Calculated properties

* V₁₃Mo₃ in #38, neutral vacant molybdenum site (next to 3 Mo and 11 V), 32-atom cell: r²SCAN DOS near EF (about ±0.4 eV) 1.292 states/eV per atom
* α-bismuth iron oxide, chromium incorporated on the iron sublattice, 1 in 6: DD-RSH-CAM calculated widest DOS gap near the Fermi level EF 4.026 eV, calculated occupied-unoccupied gap 4.026 eV, net magnetic moment of the simulation cell (spin only) 2 μ_B, largest single-site spin moment (m_max) 4.358 μ_B
* SnGe₂Si₅ in #111, neutral germanium on the silicon site (next to 4 Si), 32-atom cell: HSE06 calculated widest DOS gap near the Fermi level EF 0.733 eV, calculated occupied-unoccupied gap 0.733 eV
* RbK₂Cu₃As₂ in #166, germanium incorporated on the arsenic sublattice, 1 in 8: r²SCAN lattice parameter along the a axis 5.812 Å, cell parameter along the c axis 20.70 Å, ⟨dNN⟩ (dopant site, 3-fold coordination) 2.369 Å, volume change per atom 0.790 %
* GdCo₂Si₂ in #139, neutral vacant gadolinium site, 40-atom cell: r²SCAN DOS near EF (about ±0.4 eV) 0.470 states/eV per atom, DOS spin polarization near EF 3.56 %, net magnetic moment of the simulation cell (spin only) 8.231 μ_B, largest single-site spin moment (m_max) 6.861 μ_B
* Cu₂CrSe₄ in #111, nanosheet, 1 layer: HSE06 electron affinity χ 4.44 eV
* Ca₆CuPdGa₆Sn₄ in #189: optB88-vdW (remark: doubtful: it includes the strain energy of another functional's geometry) enthalpy of mixing ΔH_mix from the P6̄2m end members Ca₃PdGa₃Sn₂ and Ca₃CuGa₃Sn₂ -3.169 meV/atom
* MgPt₄Pd₄ in #139, (110) surface plane, 11.8 Å film: MACE-MPA-0 (machine-learned potential) E_surf 1.78 J m-2
* chalcopyrite copper indium ditelluride, scandium incorporated on the copper sublattice, 1 in 8: PET-OMat-S+D3(BJ) (machine-learned potential) substitution energy -0.75 eV
* stage-1 LiC₆, (101̄0) surface plane, 3.7 Å film: r²SCAN E_surf 3.78 J m-2
* wurtsalt ZnZrN₂, (112̄0) surface plane, 8.2 Å film: HSE06 E_surf 1.57 J m-2
* CdGa₅Al₅O₁₆ in #8, zinc incorporated on the gallium sublattice (site 3 of 4), 1 in 5: r²SCAN net magnetic moment of the simulation cell (spin only) 1 μ_B, largest single-site spin moment (m_max) 0.215 μ_B
* KBiSSe in Cm: r²SCAN (remark: doubtful: it includes the strain energy of another functional's geometry) E_form -0.92 eV per atom
* Ru₂AlP in #63: r²SCAN atomic volume 13.5 Å³/atom
* NaBH₃ in #2, lithium incorporated on the sodium sublattice, 1 in 12: r²SCAN+D3(BJ)-ATM substitution energy 0.11 eV
* CaSn₂Te₃ in #164, (101̄0) surface plane, 3.9 Å film: TASK E_vac − E_VBM 4.75 eV
* Rb₂KNaPb₄Sb₄ in #8: PBEsol ρ 5.769 g/cm^3, average nearest-neighbor distance 3.129 Å, lattice parameter along the a axis 26.31 Å, cell length b 4.540 Å, cell parameter along the c axis 7.812 Å, conventional unit-cell parameter β 107.1 degrees
* Ta₃W₄Cr in #123, (110) surface plane, 8.9 Å film: HSE06 (remark: doubtful: it includes the strain energy of another functional's geometry) E_surf 3.22 J m-2
* InAlTe₃ in #14, (010) surface plane, 8.1 Å film: HSE06 E_vac − E_VBM 5.96 eV
* Pd3Cu5 in Cmmm: r²SCAN lattice parameter along the a axis 6.965 Å, cell length b 7.685 Å, cell parameter along the c axis 3.842 Å
* YCu₃Ga₂ in #194, (101̄0) surface plane, 10.6 Å film: HISS workfunction 4.28 eV
* Cu₂SiSe₃ in #36: HSE06 calculated band gap 1.78 eV
* Hf₆CuAs₂ in #189, (101̄0) surface plane, 12.7 Å film: PET-OMat-S (machine-learned potential) E_surf 1.60 J m-2
* Ti₆N₂O in #162, neutral vacant nitrogen site, 27-atom cell, from the pure elements: PBEsol defect formation enthalpy ΔHf 4.26 eV
* Fe₅Zn in #65, (010) surface plane, 17.8 Å film: r²SCAN (remark: doubtful: it includes the strain energy of another functional's geometry) E_surf 2.66 J m-2
* Y₂RuCoSi₂ in #115, neutral hydrogen interstitial, 24-atom cell, from the pure elements: LDA (remark: doubtful: it includes the strain energy of another functional's geometry) defect formation enthalpy ΔHf -0.90 eV
* WRhPtNi in #119: MACE-MPA-0 (machine-learned potential) (remark: without LO-TO splitting) highest Γ-point phonon frequency 219 cm-1
* PtNb2S4Se2 in C2/m, sheet, 1 layer: r²SCAN+D3(BJ) workfunction 5.36 eV
* Yb7Au3 in P63mc: r²SCAN (remark: doubtful: two programs disagree under PBEsol) DOS near EF (about ±0.4 eV) 6.503 states/eV per atom
* Nb₄V₂C₃, (101̄0) slab, about 9 Å thick ({11-20} on the underlying hexagonal axes), with Ta for the outermost Nb: HSE06 calculated band gap 0.00 eV
* ZrAgAl in #107, (100) surface plane, 10.6 Å film: HSE06 DOS near EF (about ±0.2 eV) 0.551 states/eV per atom
* ZnB₂CrO₆ in #148: r²SCAN+rVV10 (remark: doubtful: the average over energy may be far from the value at the Fermi level itself, and can even change the other way) DOS near EF (about ±0.4 eV) 0.200 states/eV per atom, DOS spin polarization near EF 99.19 %